Simulation summary

Task: estimate the DD-RSH-CAM with spin-orbit coupling result for YBi2O3Cl3 (C2/m).
Answer: calculated excess of the smallest direct bandgap over the fundamental bandgap at the DD-RSH-CAM level 0.42 eV

Task: estimate the evGW0 from r2SCAN result for Ca3PbSe4 (I4/mmm).
Answer: evGW0 direct band gap 2.46 eV